compound  space group  case  method  calculated band gap [eV]  experimental value
Ir$_2$C  No. 58  -  HSE06  0.00  -
CsSiS$_3$  No. 2  on the lattice of CsSiSe3  HSE06  3.59  -
chalcopyrite ZnGeP2  I-42d  -  PBEsol+D3  1.08  band gap = 2.2 eV (chalcopyrite, 298 K)
B2 AuMg  -  +2.25% biaxial strain in the (001) plane, other dimensions held  HSE12+SOC  0.00  -